DFT (r2SCAN) gives the recoil ejection of H from the surface of bare p(2×2) buckled-dimer (100) surface of silicon modified by adding 3.4 HCl per square nanometer (H atom 0.52 Å below the topmost atom, with 1 H-Si bond to the surface, recoil along the outward surface normal, 1.18 nm² cell, 0 K) (remark: this method missed its lab check on differences between elements' cohesive energies) a vertical dissociation energy for removing a neutral hydrogen atom at fixed geometry of 3.52 eV.